r2SCAN+rVV10 gives BaSr2AlP3 [Cmce] a pressure derivative of the average refractive index (dn/dP) of 10.88 10⁻³ per GPa, a maximum acousto-optic figure of merit M_2 for longitudinal waves of 5.92 10⁻¹⁵ s³/kg and a maximum Brillouin figure of merit n⁷p²/(ρv) of 864 10⁻⁹ m² s/kg.

r²SCAN predicts that NaPO3 [P21/c] has a bulk modulus K of 36 GPa.

r²SCAN gives MnNi2Al3 [P-3m1] a total magnetic moment per atom of 0.00 Bohr magnetons per atom.

PBE0 gives LiScTi2O6 [R-3] a volume of 11.6 Å^3/atom.

GGA-PBEsol gives the (111) face of Mg3Ni20B6 [Fm-3m] (no spin) a γ_surf of 2.32 J m-2.

r²SCAN gives spinel ZnGa2O4 [Fd-3m] an E_f of -2.01 eV/atom.

HSE06 fit to orders predicts that Au3Cr7O12 [P63/mcm] (transition: Néel) has a Weiss temperature θ from exchange constants fitted to HSE06 spin-configuration energies of -263 K.

a learned potential, Reuss's bound at 300 K, on a structure that the potential relaxed and DFT didn't gives MgMnO2 [R-3m] a MLFF Reuss bound on the bulk modulus at T = 300 K of 156.8 GPa.

Boltzmann equation in r2SCAN gives strontium orthosilicate [Pnma] a proportion of κ_L due to wave-like phonon tunnelling at 300 K (Boltzmann equation, r2SCAN) of 7.00 %, a max-to-min anisotropy ratio of the phonon thermal conductivity at 300 K from r²SCAN BTE calculations of 1.46, a κ_lat along the lowest-conductivity axis (T = 300 K, BTE, r²SCAN) of 3.01 W/m-K, a mean fractional phonon linewidth ⟨Γ/ω⟩ at T = 300 K from r²SCAN of 1.9 % and a mean phonon thermal conductivity at 300 K calculated with the r2SCAN functional of 3.88 W/m-K.

r²SCAN predicts that Zr4TiSnO12 [P21] has a pressure derivative of the average refractive index (dn/dP) of 1.06 10⁻³ per GPa, a stress-optical constant C_max of 10.07 per TPa, a maximum acousto-optic figure of merit M_2 for longitudinal waves of 1.42 10⁻¹⁵ s³/kg and a maximum Brillouin figure of merit n⁷p²/(ρv) of 120.5 10⁻⁹ m² s/kg.

r²SCAN predicts that CaTiTa3V2Co2Ru4Sb7 [P1] has a maximum local magnetic moment of 1.14 μB and a spontaneous magnetization of 0.00 T.

r2SCAN+rVV10 predicts that Y4Rh3PtSbTe3 [R3m] has a volume of 22.9 Å^3/atom.